Compound  Space group  Case  Method  Result
TiV<sub>2</sub>O<sub>7</sub>  No. 5  -  r²SCAN+U  volume 12.0 Å³ per atom
Rb2W3O9(SeO3)  P63  (0001) surface  r2SCAN  E<sub>surf</sub> 0.26 J/m^2
BaSn<sub>5</sub>S<sub>6</sub>  No. 31  -  r²SCAN+rVV10  E<sub>f</sub> -0.82 eV atom⁻¹
YSiAsO<sub>6</sub>  No. 149  temperature: 300  Boltzmann equation in PET-MAD, on a structure that the potential relaxed and DFT didn't  fractional contribution of the wave-like channel to κ<sub>ph</sub> at T = 300 K from the BTE using a machine-learning potential (MLP) 1.81 %; fractional four-phonon scattering rate Γ<sub>4</sub>/Γ<sub>tot</sub> of heat-carrying phonons at 300 K from the Boltzmann transport equation (BTE) using an ML interatomic potential 2.7 %; thermal-conductivity-weighted median phonon mean free path at 300 K from the BTE with a machine-learning interatomic potential 40.3 nm; aa component of the lattice thermal conductivity tensor at 300 K (phonon Boltzmann equation, ML interatomic potential) 17.05 W m⁻¹ K⁻¹; lattice thermal conductivity κ<sub>b</sub> at 300 K from BTE calculations with an ML potential 17.05 W m⁻¹ K⁻¹; lattice thermal conductivity along the c axis at 300 K (BTE, MLIP) 14.05 W m⁻¹ K⁻¹